compound  space group  case  method  remark  E_surf [J/m²]  experiment
(11-20)-oriented MgZn4S4Se surface  R3m  5.9 Å film  DFT-PBE  -  0.4  -
WSiC2  P3m1  (11-20) surface, 7.7 Å film  PET-OMat-S (machine-learned potential)  -  1.8  -
(11-20)-oriented Al4PAsSb2 surface  R3m  4.2 Å film  DFT-PBE  -  0.4  -
(100)-oriented KAgTe surface  P4/nmm  9.4 Å film  PET-OMAD-S (machine-learned potential)  -  0.3  -
(010)-oriented Sb4Se3Te3 surface  C2/m  8.3 Å film  DFT-r2SCAN  doubtful: it includes the strain energy of another functional's geometry  0.2  -
(0001)-oriented C40 NbSi2 surface  P6_422  6.6 Å film  DFT-PBEsol  -  2.5  -
(111)-oriented TeS3 surface  Im-3m  6.4 Å film  DFT-PBEsol  doubtful: it includes the strain energy of another functional's geometry  0.6  -
PtNiTe2  R3m  (11-20) surface, 7.8 Å film  DFT-PBE  doubtful: it includes the strain energy of another functional's geometry  0.6  -
CdHgZnTe3  Cm  (010) surface, 6.9 Å film  DFT-PBE  -  0.2  -
(100)-oriented MoRuGe2 surface  P2_1  14.7 Å film  DFT (LDA)  doubtful: it includes the strain energy of another functional's geometry  2.4  -
(100)-oriented LaPd2Ge2 surface  I4/mmm  8.7 Å film  r2SCAN+rVV10  doubtful: it includes the strain energy of another functional's geometry  1.5  -
(100)-oriented CoPtNi2Si4 surface  P2_1/m  7.7 Å film  DFT-PBEsol  -  1.9  -
(010)-oriented GeSi2C2Sn surface  Cm  7.0 Å film  PET-OMat-S (machine-learned potential)  -  1.2  -
carobbiite (KF)  -  (001) surface plane, 10.6 Å film  DFT-PBEsol  -  0.2  -
(010)-oriented ZrTiW2N2 surface  Amm2  3.5 Å film  PET-MAD-S 1.6 (machine-learned potential)  -  2.7  -
(010)-oriented Ta2O5 surface  Cmmm  13.0 Å film  SCAN  doubtful: it includes the strain energy of another functional's geometry  0.8  -
bcc Fe  Im-3m  (111) surface, 8.9 Å film  DFT-PBEsol  -  3.2  Fe (Im-3m): mean surface energy = 1.95 J/m² (in ultra high vacuum or helium)
(100)-oriented tetragonal WSi2 surface  I4/mmm  9.7 Å film  DFT-PBE  -  2.7  -
Al4GeO8  C2/m  (001) surface, 7.6 Å film  LAK  doubtful: it includes the strain energy of another functional's geometry  1.5  -
(100)-oriented LaIrGe3 surface  I4mm  11.2 Å film  DFT-PBE  -  0.9  -
(010)-oriented HfZrSi2 surface  Pmc2_1  15.9 Å film  DFT-PBE  -  2.3  -
(110)-oriented BaSrPt2Sb6 surface  Amm2  10.6 Å film  DFT-PBE  -  0.2  -
(100)-oriented LaCuOSe surface  P4/nmm  8.0 Å film  DFT-r2SCAN  -  0.8  -
TaReS2Te2  Imm2  (110) surface, 5.1 Å film  DFT-r2SCAN  doubtful: it includes the strain energy of another functional's geometry  0.5  -